Simulation summary

compound  space group  case  functional  remark  isotropic ⁶⁹Ga hyperfine coupling a [MHz]  axial ⁶⁹Ga hyperfine coupling b (A∥ = a + 2b) [MHz]
wurtzite GaN  P63mc  Fe on Ga's site next to Si on Ga's site, charge +1, spin 5/2, about C1 symmetry, nucleus: Ga with 4 N at 1.95 Å, 3.2 Å from the atom with the most spin  HSE06  the isotropic part lacks core polarization  6.69  1.04
beta-Ga2O3  C2/m  Tc at the Ga position, charge +2, spin 1, on the Ga site with 6 O at a mean 2.00 Å, about C1 symmetry, nucleus: Ga with 4 O at 1.81 to 1.91 Å, 3.41 Å from the atom with the most spin  PBEsol on HSE06 geometries  the isotropic part lacks core polarization  21.7  1.97